DFT results

When a Zn atom (neighbours O at 1.90, 1.90 and 1.92 Å; H at 1.71 Å; nearest metal Ga at 3.12 Å; 1.71 Å from the defect) at interstitial H (charge 0; as H on metal; nearest metals Zn at 1.7 Å, Zn at 2.0 Å, Ga at 2.7 Å, Zn at 2.9 Å and In at 3.2 Å) in amorphous InGaZnO<sub>4</sub> is calculated with r2SCAN (remark: a learned potential made the glass; the isotropic part lacks core polarization; this form is never the stable one in HSE06), the isotropic ⁶⁷Zn hyperfine coupling is -42.6 MHz, the principal ⁶⁷Zn hyperfine value (smallest in size) is -21.7 MHz, the principal ⁶⁷Zn hyperfine value (middle in size) is -46.8 MHz and the principal ⁶⁷Zn hyperfine value (largest in size) is -59.4 MHz.